Simulation summary

Zr4GaSb (P4/mcc), neutral Ga vacancy, 24-atom cell; hybrid DFT (HSE06); DOS near EF (about ±0.4 eV): 0.473 states/eV per atom